DFT results

MACE-MPA-0 (machine-learned potential) predicts that the yttrium manganese aluminum silicide Y3MnAl3Si2 [P-62m, hexagonal] (remark: not the ground state) has a Voigt–Reuss–Hill shear modulus of 61.42 GPa, an E_Hill of 147.8 GPa, an elastic tensor component C11 of 138.2 GPa, an elastic tensor component C12 of 36.60 GPa, an elastic tensor component C13 of 56.86 GPa and an elastic tensor component C33 of 184.9 GPa. PET-OMat-S (machine-learned potential) gives the titanium niobium germanide Ti3Nb3Ge4 [Amm2, orthorhombic] a Voigt–Reuss–Hill shear modulus of 80.96 GPa, an E_Hill of 206.4 GPa, a frequency of the highest optical mode at Γ in the computed cell of 301.3 1/cm, a Voigt-Reuss-Hill Poisson ratio ν_VRH of 0.275, a vL (polycrystal) of 6.039 km s⁻¹ and a speed of sound (shear waves, polycrystal) of 3.366 km s⁻¹. SevenNet-0 (machine-learned potential) gives PdAu5Cu4 intermetallic [Cmmm, orthorhombic] a Voigt–Reuss–Hill shear modulus of 24.02 GPa, an E_Hill of 68.28 GPa, a frequency of the highest optical mode at Γ in the computed cell of 181.5 1/cm, a Voigt-Reuss-Hill Poisson ratio ν_VRH of 0.421, a vL (polycrystal) of 3.485 km s⁻¹ and a speed of sound (shear waves, polycrystal) of 1.285 km s⁻¹. SevenNet-0 (machine-learned potential) predicts that the zirconium copper silicide ZrCu2Si2 [I4/mmm, tetragonal] has a Voigt–Reuss–Hill shear modulus of 40.41 GPa, an E_Hill of 110.2 GPa, an elastic tensor component C11 of 164.7 GPa, an elastic tensor component C12 of 118.6 GPa, an elastic tensor component C13 of 107.0 GPa and an elastic tensor component C33 of 216.7 GPa. When Ti0.8Mo0.2 (alloy, bcc (β), Im-3m) is measured, the Debye temperature is 305 K (calorimetric, low-temperature specific heat). MACE-MPA-0 (machine-learned potential) gives Ti4Mo intermetallic [P2_1/m, monoclinic] a Voigt–Reuss–Hill shear modulus of 13.89 GPa, an E_Hill of 39.85 GPa, a Voigt-Reuss-Hill Poisson ratio ν_VRH of 0.435, a vL (polycrystal) of 4.564 km s⁻¹, a speed of sound (shear waves, polycrystal) of 1.552 km s⁻¹ and a θD from elastic constants of 206.2 K. PET-OMAD-S (machine-learned potential) gives LuScPd2 intermetallic [Immm, orthorhombic] a Voigt–Reuss–Hill shear modulus of 31.49 GPa, an E_Hill of 86.04 GPa, a Voigt-Reuss-Hill Poisson ratio ν_VRH of 0.366, a vL (polycrystal) of 3.921 km s⁻¹, a speed of sound (shear waves, polycrystal) of 1.803 km s⁻¹ and a θD from elastic constants of 228.5 K. Stillinger-Weber (force field) gives Cd3Hg4STe6 [Cm] a Voigt–Reuss–Hill shear modulus of 17.81 GPa, an E_Hill of 47.18 GPa, a Voigt-Reuss-Hill Poisson ratio ν_VRH of 0.325, a vL (polycrystal) of 3.111 km s⁻¹, a speed of sound (shear waves, polycrystal) of 1.585 km s⁻¹ and a θD from elastic constants of 165.8 K. SevenNet-0 (machine-learned potential) predicts that the beryllium cadmium sulfide BeCd4S5 [I-4, tetragonal] has a Voigt–Reuss–Hill shear modulus of 19.60 GPa, an E_Hill of 52.70 GPa, an elastic tensor component C11 of 78.18 GPa, an elastic tensor component C12 of 42.92 GPa, an elastic tensor component C13 of 48.35 GPa and an elastic tensor component C33 of 73.29 GPa. PET-OMat-S (machine-learned potential) gives the rubidium zirconium titanium antimonide Rb4ZrTiSb4 [I222, orthorhombic] a Voigt–Reuss–Hill shear modulus of 5.84 GPa, an E_Hill of 15.57 GPa, a frequency of the highest optical mode at Γ in the computed cell of 268.2 1/cm, a mixing enthalpy with respect to Ibam Rb2TiSb2 and Ibam Rb2ZrSb2 of 3.227 meV per atom, a Voigt-Reuss-Hill Poisson ratio ν_VRH of 0.333 and a vL (polycrystal) of 2.503 km s⁻¹. PET-OMat-S (machine-learned potential) predicts that the yttrium tantalum nitride YTaN2 [R-3m, rhombohedral] has a Voigt–Reuss–Hill shear modulus of 137.8 GPa, an E_Hill of 344.1 GPa, an elastic tensor component C11 of 394.8 GPa, an elastic tensor component C12 of 132.1 GPa, an elastic tensor component C13 of 152.7 GPa and an elastic tensor component C33 of 390.0 GPa. PET-OMat-S (machine-learned potential) predicts that FePtMn3Ni3 [Pm] has a Voigt–Reuss–Hill shear modulus of 45.38 GPa, an E_Hill of 121.9 GPa, a frequency of the highest optical mode at Γ in the computed cell of 289.8 1/cm, a Voigt-Reuss-Hill Poisson ratio ν_VRH of 0.343, a vL (polycrystal) of 4.394 km s⁻¹ and a speed of sound (shear waves, polycrystal) of 2.147 km s⁻¹. PET-OMAD-S+D3(BJ) (machine-learned potential) predicts that Cd3ZnS3Te [P3m1] has a Voigt–Reuss–Hill shear modulus of 14.73 GPa, an E_Hill of 40.83 GPa, an elastic tensor component C11 of 75.45 GPa, an elastic tensor component C12 of 50.47 GPa, an elastic tensor component C13 of 45.40 GPa and an elastic tensor component C33 of 111.1 GPa. HSE06 predicts that YSeS [P1, triclinic] has a Voigt–Reuss–Hill shear modulus of 28.49 GPa, an E_Hill of 74.96 GPa, a mixing enthalpy with respect to C2/m YS2 and C2/m YSe2 of 23.79 meV per atom, a Voigt-Reuss-Hill Poisson ratio ν_VRH of 0.316, a vL (polycrystal) of 4.855 km s⁻¹ and a speed of sound (shear waves, polycrystal) of 2.519 km s⁻¹. r2SCAN predicts that the francium lutetium sulfide FrLuS2 [R-3m, rhombohedral] has a Voigt–Reuss–Hill shear modulus of 29.55 GPa, an E_Hill of 73.32 GPa, an elastic tensor component C11 of 90.00 GPa, an elastic tensor component C12 of 23.94 GPa, an elastic tensor component C13 of 24.23 GPa and an elastic tensor component C33 of 100.0 GPa. MACE-MPA-0 (machine-learned potential) predicts that Ag2Al2STe3 [C2, monoclinic] has a Voigt–Reuss–Hill shear modulus of 13.99 GPa, an E_Hill of 37.66 GPa, a frequency of the highest optical mode at Γ in the computed cell of 352.0 1/cm, a Voigt-Reuss-Hill Poisson ratio ν_VRH of 0.346, a vL (polycrystal) of 3.485 km s⁻¹ and a speed of sound (shear waves, polycrystal) of 1.693 km s⁻¹. PET-OMat-S (machine-learned potential) gives the vanadium tungsten silicide VW2Si6 [Immm, orthorhombic] a Voigt–Reuss–Hill shear modulus of 151.0 GPa, an E_Hill of 361.5 GPa, a Voigt-Reuss-Hill Poisson ratio ν_VRH of 0.197, a vL (polycrystal) of 7.043 km s⁻¹, a speed of sound (shear waves, polycrystal) of 4.327 km s⁻¹ and a θD from elastic constants of 598.1 K. MACE-MPA-0 (machine-learned potential) predicts that La6Mn2InGaS14 [P3, trigonal] (remark: not the ground state) has a Voigt–Reuss–Hill shear modulus of 23.81 GPa, an E_Hill of 61.09 GPa, a frequency of the highest optical mode at Γ in the computed cell of 338.0 1/cm, a mixing enthalpy with respect to P63 La3MnGaS7 and P63 La3MnInS7 of 1.459 meV per atom, a Voigt-Reuss-Hill Poisson ratio ν_VRH of 0.283 and a vL (polycrystal) of 4.135 km s⁻¹. PET-MAD-S 1.6 (machine-learned potential) gives PtPdSi2 [Pmc21] a Voigt–Reuss–Hill shear modulus of 68.02 GPa, an E_Hill of 178.8 GPa, a Voigt-Reuss-Hill Poisson ratio ν_VRH of 0.314, a vL (polycrystal) of 5.024 km s⁻¹, a speed of sound (shear waves, polycrystal) of 2.616 km s⁻¹ and a θD from elastic constants of 353.9 K. PBEsol predicts that CsI2 [C2/m] has a Voigt–Reuss–Hill shear modulus of 2.98 GPa, an E_Hill of 7.96 GPa, a Voigt-Reuss-Hill Poisson ratio ν_VRH of 0.337, a vL (polycrystal) of 1.747 km s⁻¹, a speed of sound (shear waves, polycrystal) of 0.867 km s⁻¹ and a θD from elastic constants of 76.61 K. r2SCAN gives Na4CuAgCl6 [Cmmm] a Voigt–Reuss–Hill shear modulus of 15.43 GPa, an E_Hill of 40.08 GPa, a frequency of the highest optical mode at Γ in the computed cell of 248.8 1/cm, a Voigt-Reuss-Hill Poisson ratio ν_VRH of 0.298, a vL (polycrystal) of 4.132 km s⁻¹ and a speed of sound (shear waves, polycrystal) of 2.215 km s⁻¹. r2SCAN predicts that HgCd3S4 [Amm2] has a Voigt–Reuss–Hill shear modulus of 16.38 GPa, an E_Hill of 45.07 GPa, a Voigt-Reuss-Hill Poisson ratio ν_VRH of 0.376, a vL (polycrystal) of 3.901 km s⁻¹, a speed of sound (shear waves, polycrystal) of 1.740 km s⁻¹ and a θD from elastic constants of 198.4 K. PET-MAD-S 1.6 (machine-learned potential) gives the hafnium zirconium vanadium nitride Hf2ZrVN4 [R3m, rhombohedral] a Voigt–Reuss–Hill shear modulus of 130.7 GPa, an E_Hill of 330.2 GPa, an elastic tensor component C11 of 389.6 GPa, an elastic tensor component C12 of 134.2 GPa, an elastic tensor component C13 of 169.2 GPa and an elastic tensor component C33 of 372.8 GPa. PET-OMAD-S (machine-learned potential) gives BaPtZn3 intermetallic [I4mm, tetragonal] a Voigt–Reuss–Hill shear modulus of 19.89 GPa, an E_Hill of 53.85 GPa, an elastic tensor component C11 of 90.40 GPa, an elastic tensor component C12 of 34.58 GPa, an elastic tensor component C13 of 54.70 GPa and an elastic tensor component C33 of 86.09 GPa. PET-OMAD-S (machine-learned potential) gives the strontium rhodium antimonide Sr6RhSb2 [P-62m, hexagonal] a Voigt–Reuss–Hill shear modulus of 18.55 GPa, an E_Hill of 46.57 GPa, an elastic tensor component C11 of 54.46 GPa, an elastic tensor component C12 of 20.25 GPa, an elastic tensor component C13 of 21.07 GPa and an elastic tensor component C33 of 51.44 GPa. PBEsol+SOC gives the francium potassium chloride FrKCl2 [R-3m, rhombohedral] a Voigt–Reuss–Hill shear modulus of 7.58 GPa, an E_Hill of 19.58 GPa, an elastic tensor component C11 of 24.00 GPa, an elastic tensor component C12 of 8.92 GPa and an elastic tensor component C13 of 12.93 GPa. r2SCAN predicts that CsRbMgFeH6 [P3m1, trigonal] has a Voigt–Reuss–Hill shear modulus of 13.77 GPa, an E_Hill of 34.46 GPa, a mixing enthalpy with respect to P-3m1 Rb2MgFeH6 and P-3m1 Cs2MgFeH6 of 3.204 meV per atom, a Voigt-Reuss-Hill Poisson ratio ν_VRH of 0.251, a vL (polycrystal) of 3.590 km s⁻¹ and a speed of sound (shear waves, polycrystal) of 2.070 km s⁻¹. MACE-MPA-0 (machine-learned potential) predicts that CoNi4 [C2/m] has a Voigt–Reuss–Hill shear modulus of 103.2 GPa, an E_Hill of 267.1 GPa, a Voigt-Reuss-Hill Poisson ratio ν_VRH of 0.294, a vL (polycrystal) of 6.300 km s⁻¹, a speed of sound (shear waves, polycrystal) of 3.403 km s⁻¹ and a θD from elastic constants of 509.3 K. PET-OMat-S (machine-learned potential) predicts that RbK3Na2Li2Te4 [Fmm2, orthorhombic] has a Voigt–Reuss–Hill shear modulus of 9.46 GPa, an E_Hill of 24.02 GPa, a frequency of the highest optical mode at Γ in the computed cell of 255.8 1/cm, a mixing enthalpy with respect to P-4m2 K2NaLiTe2 and P-4m2 Rb2NaLiTe2 of 2.111 meV per atom, a Voigt-Reuss-Hill Poisson ratio ν_VRH of 0.270 and a vL (polycrystal) of 3.091 km s⁻¹. PET-MAD-S 1.6 (machine-learned potential) predicts that Zn2PAt [I-42d, tetragonal] has a Voigt–Reuss–Hill shear modulus of 19.64 GPa, an E_Hill of 51.12 GPa, an elastic tensor component C11 of 58.98 GPa, an elastic tensor component C12 of 30.74 GPa, an elastic tensor component C13 of 35.66 GPa and an elastic tensor component C33 of 65.71 GPa. MACE-MPA-0 (machine-learned potential) gives Y4PtCu3 intermetallic [Pmm2, orthorhombic] a Voigt–Reuss–Hill shear modulus of 23.38 GPa, an E_Hill of 62.85 GPa, a Voigt-Reuss-Hill Poisson ratio ν_VRH of 0.344, a vL (polycrystal) of 3.762 km s⁻¹, a speed of sound (shear waves, polycrystal) of 1.834 km s⁻¹ and a θD from elastic constants of 218.5 K. PBEsol predicts that the hafnium titanium sulfide HfTiS4 [P2_1, monoclinic] has a Voigt–Reuss–Hill shear modulus of 41.48 GPa, an E_Hill of 104.7 GPa, a Voigt-Reuss-Hill Poisson ratio ν_VRH of 0.262, a vL (polycrystal) of 4.892 km s⁻¹ and a speed of sound (shear waves, polycrystal) of 2.776 km s⁻¹. PET-OMat-S (machine-learned potential) predicts that K5CuBi2 [R-3m] has a Voigt–Reuss–Hill shear modulus of 5.71 GPa, an E_Hill of 15.03 GPa, an elastic tensor component C11 of 26.78 GPa, an elastic tensor component C12 of 11.54 GPa, an elastic tensor component C13 of 3.46 GPa and an elastic tensor component C33 of 32.33 GPa.